{"compound": "AlN", "system": "nearest-neighbor V_N–Zn_Al pair, overall spin moment 1 μB when the defect charge is -1, 0 μB when it is -2", "method": "DFT-HSE06", "mass-weighted displacement ΔQ between charge states -1 and -2 [amu^½ Å]": 1.69, "maximum atomic displacement between charge states -1 and -2 [angstrom]": 0.14}
{"compound": "tetragonal GeO2", "system": "point defect Ru_Ge, overall spin moment 2 μB when the defect charge is 0, 1 μB when it is -1", "method": "DFT-HSE06", "mass-weighted displacement ΔQ between charge states 0 and -1 [amu^½ Å]": 0.80, "maximum atomic displacement between charge states 0 and -1 [angstrom]": 0.05}
{"compound": "monoclinic ZrO2", "space_group": "P21/c", "system": "Pd on Zr's site, net spin 1 μB at charge -1 and 0 μB at charge -2, in a metastable form at charge -1", "method": "DFT-HSE06", "mass-weighted displacement ΔQ between charge states -1 and -2 [amu^½ Å]": 4.43, "maximum atomic displacement between charge states -1 and -2 [angstrom]": 0.36}
{"compound": "β-Si3N4", "system": "nearest-neighbor H_i–Ge_Si pair, total magnetization (μB): 1 for q = -2, 0 for q = -3, metastable minimum for q = -3", "method": "DFT-r2SCAN", "remark": "it has rearranged away from the named sites; one charge is never the lowest (negative U); the pair isn't bound at some charges; one charge would lose its carrier to a band", "mass-weighted displacement ΔQ between charge states -2 and -3 [amu^½ Å]": 2.07, "maximum atomic displacement between charge states -2 and -3 [angstrom]": 0.19}